r²SCAN predicts that silicon nitride (Si₃N₄) (No. 176) (β-Si₃N₄ prototype, sheared along [21̄1̄0] on (011̄0), all other stresses zero) has a distance between the Si-N neighbours that the load stretches most (at 17.5% shear strain) of 1.782 Å, a distance between the Si-N neighbours that the load stretches most (at 19.2% shear strain) of 1.789 Å and a distance between the Si-N neighbours that the load stretches most (at 20.1% shear strain) of 1.791 Å.